Simulation summary

## monoclinic C8H16Au2N8Ni (space group #12)
r²SCAN+rVV10 results
E_above_hull: 154 meV atom⁻¹
cohesive energy per atom: 4.37 eV/atom
volumetric mass density: 3.16 g/cm^3
formation enthalpy with spin-orbit coupling: -0.080 eV/atom